First-principles data

## Mg3Rh2NiIn3 (#189)
GAM results
theoretical band gap: 0.00 eV

## Ta2Co3Cu3 (Cm)
HISS results
theoretical band gap: 0.00 eV

## Ta3Ga2N (001) surface (#213), film 3.5 angstroms in thickness
DFT-r2SCAN results
theoretical band gap: 0.00 eV

## ZrNi2Si2 (Fmmm)
HISS results
theoretical band gap: 0.00 eV

## Zn3Hg5Se4Te4 (Cm)
DFT-HSE06 results
theoretical band gap: 0.19 eV

## TlSbF6 (100) surface (#12), film 15.3 angstroms in thickness
TASK results
theoretical band gap: 5.69 eV

## CoI3 (#148)
HSE12s results
theoretical band gap: 1.79 eV

## Zr5MoRh4 (#123)
DFT (LDA) results
theoretical band gap: 0.00 eV

## Ce2CuPtIn (#26)
DFT-PBEsol results
theoretical band gap: 0.00 eV

## BaPd2P4 (I4/mmm), (100) surface, 10.2 Å film
DFT-PBEsol results
theoretical band gap: 0.00 eV

## NiZn13 (#12)
HISS results
theoretical band gap: 0.00 eV

## InSbSe3 (#36)
DFT (LDA) results
theoretical band gap: 0.25 eV
measured: InSbSe3 (α, orthorhombic): band gap 1.1 eV

## SrPt2CuGa (#119)
DFT-HSE06 results
theoretical band gap: 0.00 eV

## K4ZnSb2 (#166)
DFT-HSE06 results
theoretical band gap: 1.45 eV

## Ta7Cr6 (R-3m), (10-11) surface, 12.6 Å film
r2SCAN+rVV10 results
theoretical band gap: 0.00 eV

## Ge2SnClF7 (Cm)
r2SCAN+rVV10 results
theoretical band gap: 3.71 eV